DFT results

Within rev-vdW-DF2//r²SCAN+rVV10, the reaction AlBr2* + F* → Al vacancy + AlFBr2(g) at a top Al atom (originally bonded to 3 O and 3 F) on α-Al2O3(0001) slab with a fluorinated surface holding 15.3 F per nm² (1.37 nm² surface cell) (remark: not checked against measurements; a state may be metastable) is found to have an E_des of the etch product of 1.36 eV.